Computed values

At the r²SCAN+U+rVV10 level, Tl2Mn3Br8 [C2/m] shows an electron density-of-states effective mass of 4.8 m_e, an effective density of states for electrons at room temperature of 2.7e+20 cm^-3, an energy separation to the next conduction band of the same spin of 0.01 eV, an effective mass of holes of 2.7 m_e, a hole DOS mass m_dh of 3.4 m_e and an effective density of states in the valence band at room temperature of 1.6e+20 cm^-3. At the r2SCAN meta-GGA level, Zr2ZnIn3 intermetallic [Cmmm, orthorhombic] shows an absolute value of the nuclear quadrupole coupling constant of zinc of 13.3 MHz and a highest ν_NQR(Zn) of 3.92 MHz. According to r2SCAN meta-GGA, SrAlGe [P63/mmc] has a K_0 of 50 GPa. According to r2SCAN meta-GGA, NiRh3Ir3 [P63/m] has an electric field gradient V_zz at Ni of 0.29 ×10²¹ V/m², an electric field gradient asymmetry η at the nickel nucleus of 0.00, an absolute value of the nuclear quadrupole coupling constant of nickel of 1.15 MHz, a highest ν_NQR(Ni) of 0.574 MHz, an electric field gradient V_zz at Rh of -0.75 ×10²¹ V/m² and an electric field gradient asymmetry η at the rhodium nucleus of 0.13. According to r²SCAN+U, the strontium aluminum vanadium oxide Sr2AlVO5 [Ima2, orthorhombic] has a net magnetization of 0.00 Bohr magnetons per atom. At the r²SCAN+U+rVV10 level, the potassium thallium tungsten chloride KTl2WCl8 [P2/m, monoclinic] shows a shortest W–Cl distance of 2.29 angstrom, a shortest Tl–Cl distance of 2.87 angstrom and a shortest K–Cl distance of 3.13 angstrom. According to r2SCAN meta-GGA, MgZr2Ag intermetallic [P4mm, tetragonal] has a plasma energy ħω_p of 3.97 eV, a Fermi-surface rms average of v_F of 4.98 ×10⁵ m/s, a ρ_0 × λ of 17.5 ×10⁻¹⁶ Ω m², a minimum unscreened plasma frequency of 3.93 eV, a max. plasma freq. of 4.07 eV and a ρ × λ (best axis) of 17.0 ×10⁻¹⁶ Ω m². At the r2SCAN meta-GGA level, the sodium uranium neptunium nitride Na4U3NpN8 [R-3m, rhombohedral] shows an effective density of states in the valence band at room temperature of 3.9e+20 cm^-3, a valence-band separation E_v1 − E_v2 within the VBM spin channel of 0.20 eV and an energy separation between the spin-up and spin-down valence-band maxima of 1.33 eV. At the r²SCAN+rVV10 level, the rubidium strontium protactinium sulfide Rb2SrPaS4 [P2/m, monoclinic] shows an electron density-of-states effective mass of 2.3 m_e, an effective density of states for electrons at room temperature of 9e+19 cm^-3, an energy separation to the next conduction band of the same spin of 0.02 eV, a ΔE from CBM to opposite-spin CBM of 0.22 eV, an effective mass of holes of 22 m_e and a hole DOS mass m_dh of 8.0 m_e. At the r2SCAN meta-GGA level, BaMg9Au2 intermetallic [I41/amd, tetragonal] shows a maximum ρλ over the transport axes of 47.4 ×10⁻¹⁶ Ω m². According to r2SCAN meta-GGA, Mg4PdIn2 intermetallic [Cmmm, orthorhombic] has an energy width ΔE of the hyperbolic window of 0.00 eV and an interband ε_2 averaged over 800–2500 nm of 47. According to r²SCAN+rVV10, the cesium mercury tin sulfide Cs2Hg3Sn2S8 [P-1, triclinic] has a second-order elastic constant C24 of -4.6 GPa, a second-order elastic constant C25 of -0.7 GPa, a second-order elastic constant C26 of -4.9 GPa, a second-order elastic constant C34 of 5.9 GPa, a second-order elastic constant C35 of 0.0 GPa and a second-order elastic constant C36 of 0.5 GPa. At the HSE06 hybrid DFT level, Cs2RbCr2Br7 [I4/mmm] shows a largest magnitude of the magnetisation integrated over one Cr-centred atomic sphere of 3.61 Bohr magnetons. At the r2SCAN meta-GGA level, the chromium silicide Cr3Si4 [I4/mmm, tetragonal] shows a Cr 3d orbital occupancy per atom of 5.5, an E_F-referenced center of mass of the occupied Cr 3d partial DOS of -2.31 eV, a Si 3p orbital occupancy per atom of 2.7 and an E_F-referenced center of mass of the occupied Si 3p partial DOS of -5.08 eV. According to r²SCAN+rVV10, the silver bismuth indium selenide Ag3Bi3InSe8 [R-3m, rhombohedral] has an imaginary part of the dielectric constant due to interband transitions at 3 eV of 24 and an imaginary part of the dielectric constant due to interband transitions at 5 eV of 4.3. At the r2SCAN meta-GGA level, Sr3Au2Sn7 intermetallic [P2/m, monoclinic] shows a maximum ρλ over the transport axes of 58.1 ×10⁻¹⁶ Ω m².